Computed values

* CaSi2O5 (P-1): DFT (r2SCAN) maximum directional lattice thermal conductivity at 300 K from the Boltzmann transport equation with r2SCAN 8.80 W/(m K)
* Cd2GeSiP4 (I-4), temperature: 300: DFT (r2SCAN) maximum directional lattice thermal conductivity at 300 K from the Boltzmann transport equation with r2SCAN 13.10 W/(m K), average LTC at 300 K excluding isotope scattering, from r2SCAN Boltzmann transport calculations 13.10 W/(m K), Γ_4ph/Γ_total of heat-carrying phonons at 300 K (r2SCAN, BTE) 10.8 %, phonon mean free path at 50% cumulative lattice thermal conductivity at 300 K (BTE, r2SCAN) 472.6 nm, lattice thermal conductivity κa at 300 K from r2SCAN BTE calculations 13.10 W/(m K), lattice thermal cond. κ_latt ∥ b (T = 300 K, r2SCAN, Boltzmann eq.) 13.10 W/(m K)
* Ag2GaAlO4 (C2/m), temperature: 300: DFT (r2SCAN) maximum directional lattice thermal conductivity at 300 K from the Boltzmann transport equation with r2SCAN 31.81 W/(m K), average LTC at 300 K excluding isotope scattering, from r2SCAN Boltzmann transport calculations 24.50 W/(m K), Γ_4ph/Γ_total of heat-carrying phonons at 300 K (r2SCAN, BTE) 16.6 %, phonon mean free path at 50% cumulative lattice thermal conductivity at 300 K (BTE, r2SCAN) 56.4 nm, lattice thermal conductivity κa at 300 K from r2SCAN BTE calculations 31.11 W/(m K), lattice thermal cond. κ_latt ∥ b (T = 300 K, r2SCAN, Boltzmann eq.) 23.19 W/(m K)
* pyrite-type ZnSe2 (Pa-3): r2SCAN+rVV10 maximum directional lattice thermal conductivity at 300 K from the Boltzmann transport equation with r2SCAN 1.67 W/(m K)
* GeAsSe (Pnna): r2SCAN+rVV10 maximum directional lattice thermal conductivity at 300 K from the Boltzmann transport equation with r2SCAN 5.24 W/(m K)
* Cs3AlO3 (No. 14): r2SCAN+rVV10 maximum directional lattice thermal conductivity at 300 K from the Boltzmann transport equation with r2SCAN 0.69 W/(m K), isotope effect P = κ_pure/κ_nat − 1 on the lattice thermal conductivity at 300 K in vdW-corrected r2SCAN 0.1 %
* ZnTe (F-43m): r2SCAN+rVV10 maximum directional lattice thermal conductivity at 300 K from the Boltzmann transport equation with r2SCAN 20.56 W/(m K)
* CuAu-type In0.5Ga0.5As: DFT (r2SCAN) maximum directional lattice thermal conductivity at 300 K from the Boltzmann transport equation with r2SCAN 22.15 W/(m K), relative increase in r²SCAN κ_lat at T = 300 K on removing phonon-isotope scattering 0.51 %